DFT results

## underdense amorphous InGaZnO₄ of density 5.53 g/cm³, O atom (bonded to 1 Ga and 3 Zn at 1.91 to 2.19 Å), quenched structure 5, no defects
HSE06 on r2SCAN geometries results
remark: such values missed their lab check; a learned potential made the glass
¹⁷O quadrupolar coupling constant C_Q: 4.36 MHz